Simulation summary

r2SCAN+rVV10 and r2SCAN run on HgCdTe2 in Cm finished: elastic stiffness C11 = 64.8 GPa, elastic stiffness C12 = 30.9 GPa, elastic stiffness C13 = 34.7 GPa, elastic stiffness C22 = 60.8 GPa, elastic stiffness C23 = 35.1 GPa, elastic stiffness C33 = 57.9 GPa